HISS gives an O vacancy near the interface of ZrO<sub>2</sub>/SiO<sub>2</sub> on the Si(001) substrate (1.8 Å into amorphous ZrO<sub>2</sub> from interface 3 (the second SiO<sub>2</sub>/ZrO<sub>2</sub> interface), site bonded to 3 Zr) (remark: one site in one model; shallow levels aren't counted; a lower structure may be missing) a thermodynamically stable charge state with the Fermi level at the Si valence band maximum of 2 e and a most stable charge state for a Fermi level at the Si conduction-band edge of 1 e.
HSE06 hybrid DFT predicts that a Si vacancy near the Si<sub>4</sub>O<sub>5</sub>N<sub>2</sub>/Si(001) interface (7.7 Å into Si from interface 1, 4-fold Si-coordinated site) (remark: one site in one model; shallow levels aren't counted; a nearby site is lower; a lower state of another sort isn't counted; a broken-symmetry spin state) has a thermodynamically stable charge state with the Fermi level at the Si valence band maximum of 1 e and a most stable charge state for a Fermi level at the Si conduction-band edge of -2 e.